Calculated properties

Calculations on S at the (10-12)[1-210] symmetric tilt grain boundary in hcp Ru (substituting for Ru, 1.46 solute atoms per nm²) with PBEsol + Landauer transport (remark: the same calculation in r2SCAN missed its lab check on pure metals' clean boundaries; may not be converged) yield an impurity-induced excess boundary resistance (resistance × area) of 0.039 fΩ m², a specific resistance of 0.583 fΩ m², a mean electron reflectance of 50.3 % and a Landauer conductance per unit area of 0.8623 ×10¹⁵ S/m².